Relaxed structures from a DFT study of the reaction Al(CH3)3* → Al(CH3)2* + CH3* on Al/Co-terminated CoAl(110) precovered with 6.6 CH3 per nm²

They can include metastable forms and reference structures, such as a clean host or a free molecule. Learned potentials proposed many of the starting structures, and made any amorphous part.

A slab (Al32C6Co32H18), relaxed in rev-vdW-DF2 with the first 32 atoms held:
88
Lattice="9.8332 0 0 -3.2777 9.2708 0 0 0 25" pbc="T T F"
Al 0 0 6
Co 2.458 0 6
Al 4.917 0 6
Co 7.375 0 6
Co -0.819 2.318 6
Al 1.639 2.318 6
Co 4.097 2.318 6
Al 6.555 2.318 6
Al -1.639 4.635 6
Co 0.819 4.635 6
Al 3.278 4.635 6
Co 5.736 4.635 6
Co -2.458 6.953 6
Al 0 6.953 6
Co 2.458 6.953 6
Al 4.917 6.953 6
Co 0.819 1.159 8.007
Al 3.278 1.159 8.007
Co 5.736 1.159 8.007
Al 8.194 1.159 8.007
Al 0 3.477 8.007
Co 2.458 3.477 8.007
Al 4.917 3.477 8.007
Co 7.375 3.477 8.007
Co -0.819 5.794 8.007
Al 1.639 5.794 8.007
Co 4.097 5.794 8.007
Al 6.555 5.794 8.007
Al -1.639 8.112 8.007
Co 0.819 8.112 8.007
Al 3.278 8.112 8.007
Co 5.736 8.112 8.007
Al 4.913 0.014 10.037
Co -0.807 2.313 9.984
Al 1.643 2.319 10.004
Co 4.088 2.332 9.996
Al 6.576 2.321 10.027
Al -1.618 4.643 10.024
Co 0.81 4.646 10.011
Al 3.287 4.646 10.002
Co 5.749 4.619 9.998
Al 4.905 6.935 10.009
Al -0.005 6.971 10.033
Co 2.461 6.951 9.999
Co 7.365 6.96 10.021
Co -0.809 9.245 10.014
Co 4.083 9.268 10.014
Al 6.548 9.257 10.02
Co 0.826 1.158 11.917
Al 8.222 1.15 12.035
Al 3.256 1.188 12.018
Co 5.763 1.237 12.014
Al 4.98 3.44 12.03
Co 2.513 3.527 11.986
Co 7.457 3.521 12.012
Al 6.549 5.742 11.982
Al 1.635 5.818 11.993
Co -0.778 5.874 12.016
Co 5.621 8.047 12.022
Al 3.216 8.138 12.031
Al 0.002 3.466 12.054
Co 4.083 5.753 12.11
Al -1.68 8.131 12.111
Co 0.879 8.17 12.057
C 2.84 4.777 13.648
C 5.327 6.73 13.643
H 2.507 3.652 13.711
C -1.087 6.94 13.843
H 5.683 7.84 13.756
C 5.255 2.034 13.884
C 8.204 3.398 13.944
C 1.887 8.12 13.908
H -0.772 5.875 13.992
H 5.35 3.086 14.231
H 2.026 5.286 14.207
H 6.112 6.161 14.189
H 2.933 8.371 14.2
H 4.301 1.68 14.314
H -0.587 3.622 14.267
H 3.699 4.781 14.335
H 4.458 6.703 14.312
H 6.081 1.523 14.402
H 8 2.408 14.387
H -2.045 7.064 14.37
H 1.683 7.163 14.409
H -0.348 7.548 14.371
H 1.303 8.905 14.405
H 7.593 4.145 14.479
